First-principles data

formula & space group & functional & result \\
\hline
ZnPuF6·3H2O & C2/c & DFT-r2SCAN & nearest neighbours (O–H) 0.97 Å; nearest neighbours (H–F) 1.68 Å; nearest neighbours (Zn–F) 1.99 Å; nearest neighbours (Pu–F) 2.23 Å \\
orthorhombic Sr$_2$Rh$_5$Zn$_5$ & Pmmm & DFT-r2SCAN & nearest neighbours (Rh–Zn) 2.52 Å; nearest neighbours (Zn–Zn) 2.59 Å; nearest neighbours (Sr–Zn) 3.01 Å \\
monoclinic Hf$_2$Fe$_2$Ge$_2$C & C2/m & DFT-r2SCAN & nearest neighbours (Fe–C) 1.87 Å; nearest neighbours (Fe–Ge) 2.38 Å; nearest neighbours (Hf–C) 2.38 Å \\
monoclinic Ti$_2$Se$_3$ & Cc & DFT-r2SCAN & nearest neighbours (Ti–Se) 2.48 Å \\
orthorhombic Ca$_3$Ga$_9$Al$_2$ & Immm & DFT-r2SCAN & nearest neighbours (Ga–Ga) 2.54 Å; nearest neighbours (Ga–Al) 2.64 Å; nearest neighbours (Ca–Ga) 3.13 Å \\
hexagonal HfTiSn & P6$_3$/mmc & DFT-r2SCAN & nearest neighbours (Ti–Sn) 2.79 Å; nearest neighbours (Hf–Hf) 2.92 Å \\
tetragonal ordered LiMg$_{0.5}$Hg$_{1.5}$ & P4/mmm & DFT-r2SCAN & nearest neighbours (Li–Hg) 2.84 Å; nearest neighbours (Mg–Hg) 2.98 Å \\
monoclinic CoNi$_2$Sn$_4$ & C2/m & DFT-r2SCAN & nearest neighbours (Co–Sn) 2.51 Å; nearest neighbours (Ni–Ni) 2.63 Å \\
triclinic C$_{12}$H$_{18}$BBrN$_3$P & P$\bar{1}$ & r²SCAN+rVV10 & nearest neighbours (C–H) 1.08 Å; nearest neighbours (H–B) 1.21 Å; nearest neighbours (N–N) 1.29 Å; nearest neighbours (C–N) 1.35 Å; nearest neighbours (C–C) 1.38 Å; nearest neighbours (C–P) 1.79 Å \\
tetragonal Sc$_3$Zn$_2$Al & P4/mmm & DFT-r2SCAN & nearest neighbours (Sc–Zn) 2.88 Å; nearest neighbours (Sc–Al) 2.94 Å \\
monoclinic K$_2$SrThTe$_4$ & P2/m & r²SCAN+rVV10 & nearest neighbours (Th–Te) 3.11 Å; nearest neighbours (Sr–Te) 3.30 Å; nearest neighbours (K–Te) 3.44 Å \\
monoclinic KCoCrSe$_3$ & P2$_1$/m & DFT-r2SCAN & nearest neighbours (Co–Se) 2.35 Å; nearest neighbours (Cr–Se) 2.51 Å; nearest neighbours (K–Se) 3.29 Å \\
orthorhombic Cr$_2$SeSCl$_2$ & Pmm2 & r²SCAN+rVV10 & nearest neighbours (Cr–Cl) 2.36 Å; nearest neighbours (Cr–S) 2.40 Å; nearest neighbours (Cr–Se) 2.48 Å \\
MnCo2Sn3 & Cmmm & DFT-r2SCAN & nearest neighbours (Co–Sn) 2.62 Å; nearest neighbours (Mn–Co) 2.62 Å \\
rhombohedral LiPuS$_2$ & R$\bar{3}$m & DFT-r2SCAN & nearest neighbours (Li–S) 2.78 Å; nearest neighbours (Pu–S) 2.79 Å \\
Ba7Cr(BO3)6 & P-1 & r²SCAN+U & nearest neighbours (B–O) 1.36 Å; nearest neighbours (Cr–O) 1.91 Å; nearest neighbours (Ba–O) 2.62 Å \\